Simulation summary

r²SCAN gives the (110) facet of monoclinic YCrO<sub>4</sub>F [C2/m, No. 12] (F termination above O) a surface energy of 0.6 J/m2.
r²SCAN predicts that the (001) facet of orthorhombic HfNb<sub>2</sub>C<sub>2</sub> [Immm, No. 71] (a half-occupied layer of Hf termination above C) has a surface energy of 2.9 J/m2.
r²SCAN gives the (001) surface of UPd2Ge2 [I4/mmm] (ending in half a plane of U over Ge) a surface energy of 1.4 J/m2.
r2SCAN+U gives the (100) facet of monoclinic SrFeP<sub>2</sub>O<sub>7</sub> [P2<sub>1</sub>/c, No. 14] (SrO termination above PO) a surface energy of 0.7 J/m2.
r2SCAN+U gives the (10-2) facet of triclinic Fe<sub>2</sub>B<sub>2</sub>O<sub>5</sub> (iron(II) pyroborate) [P-1, No. 2] (O termination above O and Fe<sub>2</sub>B<sub>2</sub>O) a surface energy of 0.4 J/m2.
r²SCAN predicts that the (201) facet of orthorhombic BaSr<sub>3</sub>O<sub>4</sub> [Cmmm, No. 65] (BaSr<sub>3</sub>O<sub>4</sub> termination above BaSr<sub>3</sub>O<sub>4</sub>) has a surface energy of 0.5 J/m2.
r²SCAN gives the (10-14) facet of rhombohedral MgCN<sub>2</sub> (magnesium carbodiimide) [R-3m, No. 166] (N termination above MgC) a surface energy of 1.2 J/m2.
r²SCAN predicts that the (110) surface of TiFeIrIn [F-43m] (ending in TiFeIrIn over TiFeIrIn) has a surface energy of 1.6 J/m2.
r²SCAN predicts that the (10-10) facet of hexagonal Ba<sub>3</sub>CaRu<sub>2</sub>O<sub>9</sub> [P6<sub>3</sub>/mmc, No. 194] (a half-occupied layer of Ba<sub>2</sub>Ca<sub>2</sub> termination above O) has a surface energy of 1.0 J/m2.
r2SCAN+rVV10 predicts that the (0001) facet of rhombohedral As<sub>2</sub>Te<sub>2</sub>S [R-3m, No. 166] (Te termination above As) has a surface energy of 0.2 J/m2.
r²SCAN predicts that the (110) facet of cubic Mn<sub>3</sub>ZnC [Pm-3m, No. 221] (a half-occupied layer of Mn termination above MnZnC) has a surface energy of 2.0 J/m2.
r²SCAN gives the (110) facet of orthorhombic Y<sub>2</sub>Co<sub>3</sub>Al<sub>9</sub> [Cmcm, No. 63] (Al termination above YCo<sub>2</sub>Al<sub>5</sub>) a surface energy of 1.7 J/m2.